DFT results

We ran DFT-r2SCAN on Ti3Ru4Al (space group I4/mmm) and found that its volume is 14 Å³/atom.
When SnTiS3Se (110) (space group Imm2, orthorhombic) (10.1 Å film) is calculated with DFT-HSE06 (remark: doubtful: it includes the strain energy of another functional's geometry), the surface formation energy is 0.3 J m-2.
When AuPd2Y2 (100) (space group P4/mbm, tetragonal) (3.7 Å film) is calculated with DFT (LDA) (remark: doubtful: it includes the strain energy of another functional's geometry), the surface formation energy is 1.6 J m-2.
When AlGa2InAs4 (space group C2, monoclinic) is calculated with DFT-HSE06, the hole effective mass mh* harmonically averaged over directions is 0.163 m_0 and the alloy formation enthalpy from the I-42m parent compounds In3AlAs4 and Ga3AlAs4 is 7.479 meV/atom.
We ran DFT-r2SCAN on BaBeAsH (space group P3m1) and found that its bulk modulus B is 57 GPa.
When Co5FeMn6 (001) (space group Immm, orthorhombic) (5.9 Å film) is calculated with DFT-r2SCAN (remark: doubtful), the WF is 4.4 eV.
When TiZr2N (010) (space group Immm, orthorhombic) (6.1 Å film) is calculated with vdW-DF-C09, the DOS near EF (about ±0.2 eV) is 0.792 states/eV per atom.
When CoCu2Br4 (101) (space group I-42m, tetragonal) (14.8 Å film) is calculated with HISS, the E_vac − E_VBM is 7.1 eV.
When the (100) surface of Ag5Sn (space group Cmmm) (8.4 Å film) is calculated with DFT (LDA) (remark: doubtful: it includes the strain energy of another functional's geometry), the surface formation energy is 1.1 J m-2.
When AgAu4Pt (space group Cmc21, orthorhombic) is calculated with EAM (force field), the bulk modulus B is 159 GPa.
We ran DFT-HSE06 on ScKSeTe (11-20) (space group R3m, rhombohedral) (8.2 Å film) and found that its surface formation energy is 0.4 J m-2.
We ran AM05 on the La_Sr defect in AgAuSr (space group Pnma, orthorhombic) (1 in 8) (remark: doubtful: it includes the strain energy of another functional's geometry) and found that its substitution energy E_sub is 0.1 eV.
When Pt2LaGe (001) (space group Cmcm, orthorhombic) (12.5 Å film) is calculated with DFT-r2SCAN, the WF is 3.5 eV.
When the Ba_i[0] defect in RhBa2 (space group P42/mnm, tetragonal) (24-atom cell, Ba-rich) is calculated with DFT-PBEsol, the defect formation enthalpy ΔHf is 0.3 eV.
We ran GAM on Zn3Mg2S5 (100) (space group I-4m2, tetragonal) (5.8 Å film) and found that its E_vac − E_VBM is 5.9 eV.
We ran DFT-PBEsol on Nb substituting for Sc in Sc2Hf2Co3 (space group R-3m) (1 in 8) and found that its DOS near EF (about ±0.4 eV) is 0.763 states/eV per atom.